DFT results

With HSE06, we obtain for a sulfur–vacancy defect pair (S_N–Vac_N) in cubic boron nitride (charge +1, spin 1/2, about Cs symmetry, nucleus: B with 2 N at 1.55 Å, 1 S at 1.87 Å and 1 B at 2.00 Å, 2.66 Å from the atom with the most spin) (remark: a lower, rearranged state exists; in a test radical the isotropic part was over 25% off the all-electron value) a principal ¹¹B hyperfine coupling constant of smallest magnitude of 117 MHz, a principal ¹¹B hyperfine coupling constant with the second-largest absolute value of 117 MHz, a largest-magnitude principal value of the ¹¹B hyperfine tensor of 150 MHz and a core-polarization correction to the ¹¹B Fermi-contact hyperfine coupling of -6.76 MHz.